Relaxed structures from a DFT study of SiHI2 adsorbed on Co/Si-terminated CoSi(100) precovered with 20.5 Co per nm²

They can include metastable forms and reference structures, such as a clean host or a free molecule. Learned potentials proposed many of the starting structures, and made any amorphous part.

A slab (Co72HI2Si49, net moment 38.7 μB), relaxed in rev-vdW-DF2 with the first 48 atoms held:
124
Lattice="12.4992 0 0 -3.1248 9.3744 0 0 0 27.5" pbc="T T F"
Co 0 2.219 6
Co 6.25 2.219 6
Co 3.125 5.344 6
Co 9.374 5.344 6
Co 0 8.469 6
Co 6.25 8.469 6
Si 0.983 0 6.055
Si 7.232 0 6.055
Si 4.107 3.125 6.055
Si 10.357 3.125 6.055
Si 0.983 6.25 6.055
Si 7.232 6.25 6.055
Si 4.687 0.58 6.874
Si 10.937 0.58 6.874
Co 2.468 1.562 6.929
Co 8.718 1.562 6.929
Si 1.562 3.704 6.874
Si 7.812 3.704 6.874
Co -0.657 4.687 6.929
Co 5.593 4.687 6.929
Si -1.562 6.829 6.874
Si 4.687 6.829 6.874
Co 2.468 7.812 6.929
Co 8.718 7.812 6.929
Co 4.687 2.468 8.21
Co 10.937 2.468 8.21
Co 1.562 5.593 8.21
Co 7.812 5.593 8.21
Co -1.562 8.718 8.21
Co 4.687 8.718 8.21
Si 0.58 1.562 8.264
Si 6.829 1.562 8.264
Si 3.704 4.687 8.264
Si 9.954 4.687 8.264
Si 0.58 7.812 8.264
Si 6.829 7.812 8.264
Co 5.344 0 9.138
Co 11.594 0 9.138
Si 3.125 0.983 9.084
Si 9.374 0.983 9.084
Co 2.219 3.125 9.138
Co 8.469 3.125 9.138
Si 0 4.107 9.084
Si 6.25 4.107 9.084
Co -0.906 6.25 9.138
Co 5.344 6.25 9.138
Si 3.125 7.232 9.084
Si 9.374 7.232 9.084
Co -0.001 2.21 10.425
Co 6.256 2.21 10.426
Co 3.137 5.342 10.411
Co 9.38 5.343 10.424
Co 0.012 8.465 10.425
Co 6.241 8.466 10.429
Si 4.118 3.116 10.469
Si 10.364 3.128 10.476
Si 0.994 6.256 10.462
Si 7.239 6.251 10.467
Si -2.132 9.369 10.468
Si 4.109 9.371 10.489
Si 4.683 0.56 11.31
Si 10.918 0.583 11.292
Co 2.478 1.551 11.349
Si 1.547 3.683 11.292
Si 7.805 3.695 11.299
Co -0.645 4.685 11.343
Co 5.612 4.679 11.332
Si -1.566 6.82 11.304
Si 4.668 6.827 11.306
Co 8.722 7.814 11.341
Co 8.727 1.563 11.356
Co 2.48 7.802 11.365
Co 4.706 2.454 12.604
Co 10.959 2.477 12.619
Co 1.619 5.572 12.551
Co 7.834 5.596 12.598
Co -1.54 8.709 12.597
Si 0.606 1.506 12.7
Si 6.853 1.505 12.723
Si 3.74 4.632 12.671
Si 9.988 4.65 12.702
Si 6.839 7.768 12.689
Co 4.68 8.718 12.651
Si 0.617 7.746 12.752
Co 11.519 0.018 13.487
Co 2.179 3.135 13.513
Co 8.423 3.141 13.518
Si 6.282 4.151 13.54
Co 5.305 6.241 13.485
Co -0.976 6.283 13.522
Co 2.162 9.367 13.541
Si 3.15 0.996 13.558
Si 9.408 1.045 13.579
Si 0.028 4.213 13.586
Si 9.373 7.285 13.55
Si 3.168 7.267 13.665
Co 0.09 2.27 14.74
Co 6.316 2.261 14.805
Co 3.295 5.263 14.796
Co 9.432 5.359 14.785
Co 6.297 8.487 14.764
Co 1.121 6.084 14.861
Co 0.049 8.473 14.856
Co -2.225 9.352 14.946
Co 4.055 3.036 14.998
Co 10.315 3.139 15.013
Co 7.173 6.194 14.998
Co 4.045 9.332 15.064
Co 2.365 1.577 15.606
Co 8.595 1.666 15.63
Co 5.525 4.672 15.641
Co 8.498 7.951 15.608
Co 4.673 0.82 15.727
Co 10.944 0.842 15.711
Co 7.817 3.932 15.713
Co -0.776 4.952 15.707
Co 4.769 6.95 15.718
Co -1.794 7.16 15.671
Co 1.595 3.884 15.761
Co 2.263 7.905 15.752
Si 0.212 7.032 16.715
I -0.649 2.911 17.34
I 4.035 8.532 17.601
H 0.343 7.042 18.214

A slab (Co72HI2Si49, net moment 39.1 μB), relaxed in rev-vdW-DF2 with the first 48 atoms held:
124
Lattice="12.4992 0 0 -3.1248 9.3744 0 0 0 27.5" pbc="T T F"
Co 0 2.219 6
Co 6.25 2.219 6
Co 3.125 5.344 6
Co 9.374 5.344 6
Co 0 8.469 6
Co 6.25 8.469 6
Si 0.983 0 6.055
Si 7.232 0 6.055
Si 4.107 3.125 6.055
Si 10.357 3.125 6.055
Si 0.983 6.25 6.055
Si 7.232 6.25 6.055
Si 4.687 0.58 6.874
Si 10.937 0.58 6.874
Co 2.468 1.562 6.929
Co 8.718 1.562 6.929
Si 1.562 3.704 6.874
Si 7.812 3.704 6.874
Co -0.657 4.687 6.929
Co 5.593 4.687 6.929
Si -1.562 6.829 6.874
Si 4.687 6.829 6.874
Co 2.468 7.812 6.929
Co 8.718 7.812 6.929
Co 4.687 2.468 8.21
Co 10.937 2.468 8.21
Co 1.562 5.593 8.21
Co 7.812 5.593 8.21
Co -1.562 8.718 8.21
Co 4.687 8.718 8.21
Si 0.58 1.562 8.264
Si 6.829 1.562 8.264
Si 3.704 4.687 8.264
Si 9.954 4.687 8.264
Si 0.58 7.812 8.264
Si 6.829 7.812 8.264
Co 5.344 0 9.138
Co 11.594 0 9.138
Si 3.125 0.983 9.084
Si 9.374 0.983 9.084
Co 2.219 3.125 9.138
Co 8.469 3.125 9.138
Si 0 4.107 9.084
Si 6.25 4.107 9.084
Co -0.906 6.25 9.138
Co 5.344 6.25 9.138
Si 3.125 7.232 9.084
Si 9.374 7.232 9.084
Co 0.003 2.215 10.422
Co 6.253 2.216 10.424
Co 3.13 5.337 10.426
Co 9.378 5.343 10.422
Co 0.001 8.463 10.423
Co 6.253 8.465 10.425
Si 0.989 0 10.476
Si 7.239 -0.001 10.474
Si 4.114 3.12 10.477
Si 10.364 3.126 10.47
Si 0.991 6.245 10.468
Si 7.239 6.253 10.475
Si 4.678 0.568 11.298
Si 10.924 0.575 11.297
Co 8.723 1.56 11.346
Si 1.551 3.693 11.296
Si 7.802 3.701 11.295
Co -0.647 4.689 11.344
Co 5.606 4.68 11.35
Si -1.574 6.828 11.3
Si 4.678 6.822 11.3
Co 2.483 7.797 11.34
Co 2.479 1.554 11.353
Co 8.731 7.81 11.352
Co 4.707 2.456 12.612
Co 10.956 2.469 12.602
Co 1.585 5.583 12.604
Co 7.837 5.595 12.607
Co -1.543 8.721 12.619
Co 4.707 8.72 12.611
Si 0.597 1.518 12.71
Si 6.848 1.515 12.712
Si 3.733 4.633 12.704
Si 9.982 4.648 12.697
Si 0.606 7.76 12.692
Si 6.855 7.768 12.71
Co 11.532 0.008 13.505
Co 2.156 3.127 13.505
Co 8.419 3.139 13.501
Co -0.96 6.279 13.516
Co 5.299 6.259 13.509
Co 2.169 9.348 13.484
Si 3.154 1.013 13.576
Si 9.402 1.031 13.558
Si 0.013 4.163 13.562
Si 6.283 4.156 13.565
Si 3.159 7.281 13.574
Si 9.403 7.275 13.582
Co 0.07 2.26 14.814
Co 6.35 2.252 14.812
Co 9.457 5.331 14.798
Co 3.211 5.367 14.789
Co 0.051 8.435 14.781
Co 6.304 8.492 14.81
Co 4.059 3.11 14.967
Co 10.311 3.064 14.989
Co 0.968 6.154 14.96
Co 7.198 6.195 14.994
Co -2.194 9.343 14.981
Co 4.033 9.33 14.993
Co 4.618 0.886 15.601
Co 8.613 1.615 15.629
Co 5.499 4.747 15.642
Co -0.764 4.754 15.629
Co 8.581 7.892 15.641
Co 10.948 0.791 15.704
Co 2.353 1.645 15.653
Co 1.589 3.901 15.709
Co 7.83 3.914 15.713
Co 4.699 7.027 15.714
Co -1.623 7.066 15.74
Co 2.35 7.861 15.692
H 2.163 7.414 17.193
Si 1.158 8.871 17.279
I -1.076 7.694 18.132
I 5.154 0.315 19.477

A slab (Co72HI2Si49, net moment 39.2 μB), relaxed in rev-vdW-DF2 with the first 48 atoms held:
124
Lattice="12.4992 0 0 -3.1248 9.3744 0 0 0 27.5" pbc="T T F"
Co 0 2.219 6
Co 6.25 2.219 6
Co 3.125 5.344 6
Co 9.374 5.344 6
Co 0 8.469 6
Co 6.25 8.469 6
Si 0.983 0 6.055
Si 7.232 0 6.055
Si 4.107 3.125 6.055
Si 10.357 3.125 6.055
Si 0.983 6.25 6.055
Si 7.232 6.25 6.055
Si 4.687 0.58 6.874
Si 10.937 0.58 6.874
Co 2.468 1.562 6.929
Co 8.718 1.562 6.929
Si 1.562 3.704 6.874
Si 7.812 3.704 6.874
Co -0.657 4.687 6.929
Co 5.593 4.687 6.929
Si -1.562 6.829 6.874
Si 4.687 6.829 6.874
Co 2.468 7.812 6.929
Co 8.718 7.812 6.929
Co 4.687 2.468 8.21
Co 10.937 2.468 8.21
Co 1.562 5.593 8.21
Co 7.812 5.593 8.21
Co -1.562 8.718 8.21
Co 4.687 8.718 8.21
Si 0.58 1.562 8.264
Si 6.829 1.562 8.264
Si 3.704 4.687 8.264
Si 9.954 4.687 8.264
Si 0.58 7.812 8.264
Si 6.829 7.812 8.264
Co 5.344 0 9.138
Co 11.594 0 9.138
Si 3.125 0.983 9.084
Si 9.374 0.983 9.084
Co 2.219 3.125 9.138
Co 8.469 3.125 9.138
Si 0 4.107 9.084
Si 6.25 4.107 9.084
Co -0.906 6.25 9.138
Co 5.344 6.25 9.138
Si 3.125 7.232 9.084
Si 9.374 7.232 9.084
Co 0.003 2.211 10.423
Co 6.253 2.215 10.427
Co 3.13 5.339 10.421
Co 9.374 5.34 10.428
Co -0.003 8.463 10.422
Co 6.257 8.464 10.426
Si 7.241 -0.001 10.468
Si 4.116 3.125 10.476
Si 10.363 3.121 10.469
Si 0.991 6.243 10.463
Si 7.24 6.251 10.48
Si -2.137 9.373 10.48
Si 4.676 0.577 11.295
Si 10.929 0.566 11.303
Co 2.485 1.556 11.344
Co 8.721 1.558 11.35
Si 1.548 3.695 11.29
Si 7.799 3.697 11.305
Co -0.651 4.683 11.341
Si -1.582 6.822 11.302
Si 4.678 6.819 11.298
Co 2.485 7.809 11.333
Co 5.608 4.681 11.354
Co 8.734 7.808 11.364
Co 4.711 2.466 12.616
Co 10.953 2.457 12.599
Co 1.577 5.588 12.597
Co 7.834 5.588 12.619
Si 0.606 7.747 12.643
Co -1.545 8.713 12.629
Co 4.701 8.708 12.602
Si 0.605 1.507 12.7
Si 6.852 1.507 12.715
Si 3.727 4.642 12.699
Si 9.982 4.635 12.702
Si 6.855 7.763 12.712
Co 5.279 0.002 13.504
Co 11.547 0.003 13.534
Si 9.401 1.019 13.549
Co 2.154 3.137 13.483
Co 8.417 3.132 13.518
Co -0.947 6.259 13.504
Co 5.278 6.255 13.508
Si 3.152 1.049 13.58
Si 0.022 4.144 13.558
Si 6.28 4.167 13.594
Si 3.136 7.282 13.571
Si 9.418 7.29 13.619
Co 0.09 8.457 14.7
Co 0.058 2.216 14.79
Co 6.331 2.241 14.785
Co 9.432 5.33 14.769
Co 3.18 5.367 14.791
Co 6.301 8.488 14.801
Co 10.311 3.04 14.978
Co 4.014 3.079 14.966
Co 0.934 6.178 14.993
Co 7.147 6.176 14.978
Co 4.035 9.302 14.973
Co -2.212 9.292 15.078
Co 8.621 1.578 15.609
Co -0.768 4.719 15.621
Co 10.92 0.783 15.716
Co 2.291 1.67 15.66
Co 1.542 3.915 15.682
Co 5.423 4.789 15.675
Co 4.634 7.057 15.687
Co 2.301 7.909 15.661
Co 8.526 7.881 15.706
Co 4.614 0.82 15.76
Co 7.846 3.901 15.803
Co -1.518 7.055 15.759
Si -0.475 9.029 16.785
I 5.725 2.811 17.359
I 9.106 5.989 17.393
H -0.421 8.796 18.271
